Simulation summary

| crystal | system | theory | remark | adsorbate Co–Cl bond length [angstrom] |
|---|---|---|---|---|
| Co(tmeda)(C2H4)Cl adsorbed on Co(0001) | tmeda: tetramethylethylenediamine | rev-vdW-DF2 | a bond is so stretched that an adsorbate may be little more than its pieces; some starts fell apart, so it may be short-lived | 2.33 |